Task: estimate the r2SCAN+rVV10 shifted to the HSE06 gap result for potassium neodymium yttrium selenide (K3NdY2Se6) (space group C2/m, #12).
Answer: refractive index n (λ → ∞) 2.27, optical permittivity ε_opt 5.16, real refractive index (589 nm) 2.42, Δn (long-wavelength limit) 0.123, birefringence at a wavelength of 589 nm 0.169 and Abbe number 11

Task: estimate the r2SCAN shifted to the HSE06 gap result for the Ru-Ga compound RuGa2 (space group Fddd, #70).
Answer: refractive index n (λ → ∞) 4.69, optical permittivity ε_opt 22.0, real refractive index (589 nm) 5.15, Δn (long-wavelength limit) 0.434, birefringence at a wavelength of 589 nm 0.782 and direct absorption edge (α = 1 μm⁻¹) 1.52 eV

Task: estimate the r2SCAN+rVV10 shifted to the HSE06 gap result for rubidium potassium magnesium arsenide (RbKMg2As2) (space group P4mm, #99).
Answer: refractive index n (λ → ∞) 2.52, optical permittivity ε_opt 6.36, real refractive index (589 nm) 2.89, Δn (long-wavelength limit) 0.040, birefringence at a wavelength of 589 nm 0.118 and direct absorption edge (α = 1 μm⁻¹) 2.02 eV

Task: estimate the r2SCAN+rVV10 shifted to the HSE06 gap result for Ta3TeBr4Cl3 (space group P3m1, #156).
Answer: refractive index n (λ → ∞) 2.53, optical permittivity ε_opt 6.40, real refractive index (589 nm) 2.38, Δn (long-wavelength limit) 0.303, birefringence at a wavelength of 589 nm 0.261 and direct absorption edge (α = 1 μm⁻¹) 1.55 eV

Task: estimate the r2SCAN+rVV10 shifted to the HSE06 gap result for C20H17NO8S2 (space group P1, #1).
Answer: refractive index n (λ → ∞) 1.75, optical permittivity ε_opt 3.05, real refractive index (589 nm) 1.79, Δn (long-wavelength limit) 0.308, birefringence at a wavelength of 589 nm 0.351 and Abbe number 21

Task: estimate the r2SCAN+rVV10 shifted to the HSE06 gap result for Cs2N2Br (space group C2/m, #12).
Answer: refractive index n (λ → ∞) 2.17, optical permittivity ε_opt 4.70, Δn (long-wavelength limit) 0.926, birefringence at a wavelength of 589 nm 1.527, direct absorption edge (α = 1 μm⁻¹) 1.54 eV and calculated absorption threshold measured from the band-gap energy 0.35 eV

Q: What does r2SCAN shifted to the HSE06 gap give for ZnGeP2 (space group P-4m2, #115)?
A: The refractive index n (λ → ∞) is 3.18, the optical permittivity ε_opt is 10.1, the real refractive index (589 nm) is 3.57, the Δn (long-wavelength limit) is 0.070, the birefringence at a wavelength of 589 nm is 0.049 and the direct absorption edge (α = 1 μm⁻¹) is 1.25 eV.
In the lab, ZnGeP2 (chalcopyrite, I-42d) shows a refractive index of 3.09, an electronic permittivity of 10.07 and a size of the birefringence of 0.04 (approximate).

Task: estimate the r2SCAN+rVV10 shifted to the HSE06 gap result for magnesium zinc telluride (MgZnTe2) (space group Pmc21, #26).
Answer: refractive index n (λ → ∞) 2.48, optical permittivity ε_opt 6.13, real refractive index (589 nm) 2.67, Δn (long-wavelength limit) 0.020, birefringence at a wavelength of 589 nm 0.024 and direct absorption edge (α = 1 μm⁻¹) 2.67 eV